{"formula": "the product complex of the gas-phase ligand exchange TaCl5 + GeH4 → TaHCl4 + GeH3Cl", "case": "singlet", "xc": "PW6B95-D3(BJ)//ωB97X-D3(BJ)", "remark": "not checked against measurements", "H − H(separated reactants) at 298 K [kJ/mol]": 32.9}
{"formula": "pre-reaction complex of the gas-phase ligand exchange TaHI4 + AlH3 → TaH2I3 + AlH2I", "case": "S = 0", "xc": "ωB97M-V//ωB97X-D3(BJ)", "remark": "not checked against measurements", "H − H(separated reactants) at 298 K [kJ/mol]": -118.9}
{"formula": "reactant complex of the gas-phase abstraction SiH(N(CH3)2)3 + OH → SiH(N(CH2)(CH3))(N(CH3)2)2 + H2O", "case": "S = 1/2", "xc": "ωB97M-V//ωB97X-D3(BJ)", "remark": "not checked against measurements", "H − H(separated reactants) at 298 K [kJ/mol]": -25.4}
{"formula": "the reactant complex of the gas-phase protolysis Ta(CH3O)3Cl2 + CH3OH → Ta(CH3O)4Cl + HCl", "case": "singlet", "xc": "ωB97M-V//ωB97X-D3(BJ)", "remark": "not checked against measurements", "H − H(separated reactants) at 298 K [kJ/mol]": -78.9}
{"formula": "product complex of the gas-phase ligand exchange MoH2(EtCp)2 + SiH2Cl2 → MoH(EtCp)2Cl + SiH3Cl", "case": "S = 0", "xc": "r2SCAN-D4//ωB97X-D3(BJ)", "remark": "not checked against measurements", "H − H(separated reactants) at 298 K [kJ/mol]": 5.8}
{"formula": "post-reaction complex of the ligand exchange VCl4 + Zn(C2H5)2 → V(C2H5)Cl3 + Zn(C2H5)Cl in the gas phase", "case": "S = 1/2", "xc": "PW6B95-D3(BJ)//ωB97X-D3(BJ)", "remark": "not checked against measurements", "H − H(separated reactants) at 298 K [kJ/mol]": -112.4}
{"formula": "the reactant complex of the gas-phase ligand exchange TaH2F3 + AlH3 → TaH3F2 + AlH2F", "case": "singlet", "xc": "PW6B95-D3(BJ)//ωB97X-D3(BJ)", "remark": "not checked against measurements", "H − H(separated reactants) at 298 K [kJ/mol]": -138.8}
{"formula": "ligand-exchange intermediate for In(CH3)Cl2(g) + Al(CH3)3(g) → In(CH3)2Cl(g) + Al(CH3)2Cl(g)", "case": "singlet spin state, old bonds retained alongside the new", "xc": "PW6B95-D3(BJ)//ωB97X-D3(BJ)", "remark": "not checked against measurements", "H − H(separated reactants) at 298 K [kJ/mol]": -95.1}